Task: estimate the r2SCAN result for Ac2CdRuO6 (P21/c).
Answer: mean Bader charge (Cd) 1.29 e, mean Bader charge (Ac) 2.28 e, mean Bader charge (Ru) 1.80 e and mean Bader charge (O) -1.28 e

Q: What does r2SCAN+rVV10 give for monoclinic Ba2UTiS6 (C2/m)?
A: The states at the Fermi level is 0.35 per eV per atom.

Q: What does r2SCAN give for orthorhombic NaLiB4O7 (Fdd2)?
A: The mean electron effective mass is 0.65 m_e.

Task: estimate the r2SCAN result for GdNi2Sn2 (P4/nmm).
Answer: states at the Fermi level per eV per atom of its element (Gd 5d) 0.59, states at the Fermi level per eV per atom of its element (Gd 4f) 0.040, states at the Fermi level per eV per atom of its element (Ni 3d) 0.47, states at the Fermi level per eV per atom of its element (Sn 5s) 0.029 and states at the Fermi level per eV per atom of its element (Sn 5p) 0.28

Q: What does r2SCAN give for tetragonal K2Ga3 (I4/mmm)?
A: The bulk over shear modulus is 1.31, the longitudinal sound speed is 3.92 km/s, the transverse sound speed is 2.41 km/s, the mean sound speed is 2.66 km/s, the Debye temperature is 263 K and the minimum lattice thermal conductivity is 0.54 W/(m K).

Q: What does r2SCAN+U give for monoclinic Cs3RbPu2Br9 (C2/m)?
A: The sizes of spin moments (with spin-orbit coupling, Pu) is 5.00 μB and the net spin moment (with spin-orbit coupling) is 10.73 μB per formula unit.

Q: What does r2SCAN give for rhombohedral Mg4CuAu3 (R-3m)?
A: The states at the Fermi level is 0.28 per eV per atom.

Q: What does r2SCAN give for tetragonal ordered Mg0.625Zn0.375 (I4/mmm)?
A: The states at the Fermi level per eV per atom of its element (Zn 3d) is 0.005.

Q: What does r2SCAN give for tetragonal Ta5Mo4Zn (P4/mmm)?
A: The interband ε2 (0.5 eV) is 100, the interband ε2 (0.75 eV) is 61, the interband ε2 (1 eV) is 41, the interband ε2 (1.25 eV) is 34, the interband ε2 (1.5 eV) is 28 and the interband ε2 (2 eV) is 25.

Task: estimate the r2SCAN result for Y4MgAuZn2 (R-3m).
Answer: wavelength (dip in reflectance) 670 nm and reflectance (dip in reflectance) 48 %

Q: What does r2SCAN give for tetragonal MnNiPdAl (I-4m2)?
A: The site moments (Mn) is 3.85 μB, the site moments (Ni) is 0.61 μB, the site moments (Pd) is 0.24 μB and the site moments (Al) is -0.05 μB.

Q: What does r2SCAN give for monoclinic Sr4Ag3Au5 (Pm)?
A: The formation energy is -0.6 eV/atom.

Q: What does r2SCAN+rVV10 give for monoclinic CsAlThS4 (P21/m)?
A: The electron mass (along b) is 1.3 m_e, the electron mass (at 7° from a) is 1.4 m_e and the electron mass (at 7° from the normal to the ab plane) is 7.0 m_e.

Q: What does r2SCAN give for rhombohedral Mg2Zn15Ga2 (R-3m)?
A: The volume is 16 Å³/atom.

Task: estimate the r2SCAN result for rhombohedral Sc2SnP (R-3m).
Answer: volume 22 Å³/atom

Q: What does r2SCAN with spin–orbit coupling give for orthorhombic Sr3SbP (Pnma)?
A: The valence spin splitting is 0.00 meV, the valence spin splitting coefficient α is 0.00 eV Å, the conduction spin splitting is 0.00 meV and the conduction spin splitting coefficient α is 0.00 eV Å.